Simulation summary

- cuprous chromite [C2/m, no. 12], +2.4% uniaxial strain along [001], other dimensions held: PBEsol net spin moment 0.00 μB per atom
- CoV2RuO6 [R3, no. 146], +2% biaxial strain in the (0001) plane: PBEsol net spin moment 0.30 μB per atom
- RuMn3O8 [Pm, no. 6], +0.8% uniaxial strain along [100]: PBE (remark: not the ground state; doubtful) net spin moment 0.58 μB per atom
- SmB5P [P4mm], +3.6% uniaxial strain along [001]: PBE net spin moment 0.83 μB per atom
- SbFeO2F2 [C2/c], at 8 GPa: PBEsol net spin moment 0.00 μB per atom
- FeNiB2 [I-4m2, no. 119]: PBE net spin moment 0.27 μB per atom
- Mo3Fe3AlGe [Pm, no. 6]: PBE net spin moment 0.76 μB per atom
- YFe3GaBi [P-6m2, no. 187], on the lattice of YRu3GaBi: PBE (remark: doubtful) net spin moment 1.12 μB per atom
- Ba3RhMn2O9 [R3m, no. 160]: PBE net spin moment 0.07 μB per atom
- Cr5S8 [P-3m1], at 2 GPa: LDA net spin moment 0.99 μB per atom
- Sn2VS4Se2, sheet: PBE net spin moment 0.11 μB per atom
- FeCo2Ni4Cu [Pmm2, no. 25]: PBEsol net spin moment 1.00 μB per atom
- Gd2CoGa4Al4 [P4/mmm], +1.2% shear strain between [110] and [001]: PBE net spin moment 1.25 μB per atom
- Ru4SiGe [P-6m2, no. 187]: PBEsol net spin moment 0.18 μB per atom
- ilmenite cobalt titanate: PBE net spin moment 0.60 μB per atom
- Fe4GeSi3 [R3, no. 146], +3% biaxial strain in the (0001) plane, other dimensions held: PBE net spin moment 0.50 μB per atom